## amorphous In-Zn mixed oxide with a molar In-to-Zn ratio of 1:1, Zn atom (bonded to 4 O; 3.97 Å from the defect) at interstitial H (charge -1; as H on metal; nearest metals In at 2.0 Å, In at 2.0 Å, Zn at 2.8 Å, In at 2.9 Å and In at 3.8 Å)
DFT-r2SCAN results
remark: not checked against measurements; a learned potential made the glass; usually not the lowest form at this charge; without the cell's charged background, about 0.2 eV higher per unit of positive charge; with the core hole its sign may differ
initial-state contribution to the Zn 1s binding energy shift from the average over Zn atoms in the defect-free film: 0.26 eV
initial-state Zn 1s core-level shift (CLS) from the same atom's binding energy in the pristine structure: 0.07 eV

## low-density amorphous InGaZnO4 (5.53 g/cm³), Zn atom (bonded to 4 O; 3.11 Å from the defect) at an O vacancy (charge 0; the missing O was bonded to 1 In, 1 Ga and 1 Zn; nearest metals Ga at 1.6 Å, In at 1.8 Å, Zn at 1.9 Å, Zn at 3.1 Å and Zn at 3.1 Å)
DFT-r2SCAN results
remark: not checked against measurements; a learned potential made the glass; includes a lasting rearrangement of the glass; with the core hole its sign may differ
initial-state contribution to the Zn 1s binding energy shift from the average over Zn atoms in the defect-free film: 0.01 eV
initial-state Zn 1s core-level shift (CLS) from the same atom's binding energy in the pristine structure: -0.28 eV

## amorphous InGaZnO_x (In/Ga/Zn molar ratio 1/3/2), Zn atom (bonded to 3 O; to 4 O without the defect; 3.90 Å from the defect) at an O vacancy holding one H (charge +1; as H on metal; the missing O was bonded to 1 In, 1 Ga and 2 Zn; nearest metals Ga at 1.8 Å, Zn at 1.9 Å, In at 2.4 Å, Zn at 2.6 Å and Ga at 3.6 Å)
DFT-r2SCAN results
remark: not checked against measurements; a learned potential made the glass; without the cell's charged background, about 0.2 eV higher per unit of positive charge; with the core hole its sign may differ
initial-state contribution to the Zn 1s binding energy shift from the average over Zn atoms in the defect-free film: 0.84 eV
initial-state Zn 1s core-level shift (CLS) from the same atom's binding energy in the pristine structure: 0.96 eV

## amorphous In-Zn mixed oxide with a molar In-to-Zn ratio of 1:3, Zn atom (bonded to 4 O; 2.41 Å from the defect) at an O vacancy holding one H (charge -1; as H on metal; the missing O was bonded to 4 Zn; nearest metals Zn at 1.3 Å, Zn at 1.7 Å, Zn at 1.7 Å, Zn at 2.8 Å and In at 3.3 Å)
DFT-r2SCAN results
remark: not checked against measurements; a learned potential made the glass; it may ionize in a larger cell; metals trap two of the electrons, and in HSE06 such forms are almost never as stable as charge +1; includes a lasting rearrangement of the glass; without the cell's charged background, about 0.2 eV higher per unit of positive charge; with the core hole its sign may differ
initial-state contribution to the Zn 1s binding energy shift from the average over Zn atoms in the defect-free film: 0.02 eV
initial-state Zn 1s core-level shift (CLS) from the same atom's binding energy in the pristine structure: 0.13 eV